Computed values

Crystal & Symmetry & Case & Theory & Remark & E$_f$ [eV] \\
\hline
PbFCl-type CeOCl & P4/nmm, No. 129 & Li$_\text{i}^{0}$ center, relative to the pure elements, supercell of 24 atoms & MS-PBEl & doubtful: it includes the strain energy of another functional's geometry & 0.73 \\